When rhombohedral LiBTe2 (R3m) is calculated with DFT-PBE, the volume is 23.8 Å³/atom.